First-principles data

Within r2SCAN on HSE06 geometries, B on Si's site next to Ga on Si's site in diamond cubic Si in Fd-3m (charge -1, spin 1/2, about C3v symmetry, nucleus: Si with 4 Si at 2.36 Å, 6.47 Å from the atom with the most spin, mean of 3 alike) (remark: probably depends on the cell's size; the isotropic part lacks core polarization) is found to have a ²⁹Si isotropic hyperfine coupling constant of -3.66 MHz and a silicon-29 dipolar hyperfine coupling constant (A∥ − A_iso)/2 of -1.78 MHz. Within DFT-HSE06, a Si vacancy in β-SiC (3C polytype, charge +1, spin 1/2, about C2v symmetry, nucleus: Si with 4 C at 1.87 to 1.90 Å, 3.72 Å from the atom with the most spin, mean of 2 alike) (remark: a lower, rearranged state exists; the state is in doubt; may be spin-contaminated; the isotropic part lacks core polarization) is found to have a ²⁹Si isotropic hyperfine coupling constant of -10.6 MHz and a silicon-29 dipolar hyperfine coupling constant (A∥ − A_iso)/2 of -1.23 MHz. A Si self-interstitial in β-Si3N4 (charge -1, spin 1/2, about Cs symmetry, nucleus: Si with 4 N at 1.83 to 1.84 Å and 1 Si at 2.28 Å, 2.28 Å from the atom with the most spin) was studied in DFT-HSE06 (remark: the isotropic part lacks core polarization), where its ²⁹Si isotropic hyperfine coupling constant equals 20.9 MHz and its silicon-29 dipolar hyperfine coupling constant (A∥ − A_iso)/2 equals 0.77 MHz.